C₂Ga₁₃ [R3̄m] / GGA-PBEsol / frequency of the lowest Γ-point optical mode (negative values denote imaginary frequencies) 55.52 1/cm